Formula & Space group & Case & Method & Remark & Formation energy [eV] \\
\hline
HfTa3Nb2N6 & P3m1 & neutral Nb vacancy (site 1 of 2), 48-atom cell, from the pure elements & HSE06 & doubtful: it includes the strain energy of another functional's geometry & 2.86 \\
InAg$_{2}$Au & P$\bar{3}$m1, no. 164 & neutral $\mathrm{In_{Au}}$ defect, 36-atom cell, from the pure elements & r2SCAN+SOC & doubtful & -0.16 \\
In$_{2}$CuAu$_{9}$ & P4/mmm, no. 123 & neutral $\mathrm{Va_{In}}$ defect, 24-atom cell, from the pure elements & r2SCAN & - & 0.70 \\
ScSb$_{3}$Se$_{6}$ & P1, no. 1 & neutral $\mathrm{Va_{Se}}$ defect (site 2 of 6), 30-atom cell, from the pure elements & LDA & doubtful: it includes the strain energy of another functional's geometry & 2.10 \\
AlIn$_{3}$As$_{4}$ & Amm2, no. 38 & neutral $\mathrm{Va_{As}}$ defect (next to 2 Al and 2 In), 32-atom cell, from the pure elements & LDA & doubtful: it includes the strain energy of another functional's geometry & 3.31 \\
SnAg$_{3}$Mg$_{3}$ & P6$_{3}$/m, no. 176 & neutral $\mathrm{Va_{Sn}}$ defect, 28-atom cell, from the pure elements & optB88-vdW & doubtful: it includes the strain energy of another functional's geometry & 0.96 \\
ZnLaPS & R$\bar{3}$m, no. 166 & neutral $\mathrm{Va_{Zn}}$ defect, 32-atom cell, from the pure elements & PET-OMat-S (machine-learned potential) & - & 2.15 \\
Ag$_{4}$Pd$_{2}$Ba & I4/mmm, no. 139 & neutral $\mathrm{Va_{Ba}}$ defect, 28-atom cell, from the pure elements & TM & doubtful: it includes the strain energy of another functional's geometry & 2.94 \\
In$_{2}$Au$_{4}$Sb & P2$_{1}$/m, no. 11 & neutral $\mathrm{Va_{In}}$ defect (8-fold site), 28-atom cell, from the pure elements & PBEsol & - & 1.24 \\
Y2Fe3Al & P63/mmc & neutral Al vacancy, 36-atom cell, from the pure elements & r2SCAN & doubtful & 2.61 \\
Sc3GaAl4N8 & Cm & neutral N vacancy (site 2 of 8), 32-atom cell, from the pure elements & MACE-MPA-0+D3(BJ) (machine-learned potential) & - & 4.28 \\
RuNiLaGe$_{2}$ & I$\bar{4}$m2, no. 119 & neutral $\mathrm{Ru_{Ge}}$ defect, 25-atom cell, from the pure elements & vdW-DF2 & doubtful: it includes the strain energy of another functional's geometry & 0.88 \\
Ir$_{2}$MoTa & P4/mmm, no. 123 & neutral $\mathrm{Va_{Ta}}$ defect, 32-atom cell, from the pure elements & LDA & doubtful: it includes the strain energy of another functional's geometry & 4.85 \\
Co$_{5}$Zr & F$\bar{4}$3m, no. 216 & neutral $\mathrm{Co_{Zr}}$ defect, 24-atom cell, Co-rich & MACE-MPA-0 (machine-learned potential) & - & 1.45 \\
HgNa$_{2}$Br$_{4}$ & Cmmm, no. 65 & neutral $\mathrm{Hg_{Na}}$ defect, 28-atom cell, from the pure elements & rMS-RPBEl & doubtful: it includes the strain energy of another functional's geometry & 3.73 \\
HZO (HfZrO$_{4}$) & I4$_{1}$/amd, no. 141 & neutral $\mathrm{Va_{Zr}}$ defect, 24-atom cell, from the pure elements & r2SCAN & - & 17.33 \\